DFT results

- ordered Ge$_{0.125}$Si$_{0.875}$ [Amm2]: DFT (LDA) atomic volume 20.0 Å3/atom
- Ag$_2$AuBi$_2$ [Cmce]: DFT-r2SCAN atomic volume 23.6 Å3/atom
- TbNi4Si [Cmmm, No. 65]: PET-OMat-S (machine-learned potential) atomic volume 13.6 Å3/atom
- ordered Ge$_{0.5}$Si$_{2.5}$N$_4$ [Pm], -1.2% uniaxial strain along [001]: DFT-PBEsol atomic volume 10.7 Å3/atom